{"formula": "gaseous Sc(SH)3⁻", "case": "doublet, anion of: tris(sulfanyl)scandium", "xc": "ωB97X-D3(BJ)", "Hirshfeld charge on the Sc atom [e]": 0.15, "Hirshfeld charge on each sulfanyl ligand [e]": -0.39, "Hirshfeld spin population on the Sc atom": 0.92, "lowest Hirshfeld spin population on one sulfanyl ligand": 0.02, "highest Hirshfeld spin population on one sulfanyl ligand": 0.04}
{"formula": "gaseous ScCl3(OH2)⁻", "case": "doublet, anion of: aquatrichloroscandium", "xc": "ωB97X-D3(BJ)", "Hirshfeld charge on the Sc atom [e]": 0.16, "Hirshfeld charge on each Cl atom [e]": -0.41, "Hirshfeld charge on the aqua ligand [e]": 0.06, "Hirshfeld spin population on the Sc atom": 0.92, "Hirshfeld spin population on each Cl atom": 0.02, "Hirshfeld spin population on the aqua ligand": 0.03}
{"formula": "gaseous ScFCl2⁻", "case": "doublet, anion of: dichlorofluoroscandium", "xc": "ωB97X-D3(BJ)", "Hirshfeld charge on the Sc atom [e]": 0.22, "Hirshfeld charge on the F atom [e]": -0.40, "Hirshfeld charge on each Cl atom [e]": -0.41, "Hirshfeld spin population on the Sc atom": 0.95, "Hirshfeld spin population on the F atom": 0.01, "Hirshfeld spin population on each Cl atom": 0.02}
{"formula": "gaseous ScFCl2⁺", "case": "doublet, cation of: dichlorofluoroscandium", "xc": "ωB97X-D3(BJ)", "Hirshfeld charge on the Sc atom [e]": 1.07, "Hirshfeld charge on the F atom [e]": -0.22, "Hirshfeld charge on each Cl atom [e]": 0.08, "Hirshfeld spin population on the Sc atom": 0.00, "Hirshfeld spin population on the F atom": 0.00, "Hirshfeld spin population on each Cl atom": 0.50}
{"formula": "gaseous ScCl3(NH3)⁻", "case": "doublet, anion of: amminetrichloroscandium", "xc": "ωB97X-D3(BJ)", "Hirshfeld charge on the Sc atom [e]": 0.13, "least positive Hirshfeld charge on one Cl atom [e]": -0.43, "most positive Hirshfeld charge on one Cl atom [e]": -0.42, "Hirshfeld charge on the ammine ligand [e]": 0.15, "Hirshfeld spin population on the Sc atom": 0.89, "Hirshfeld spin population on each Cl atom": 0.02}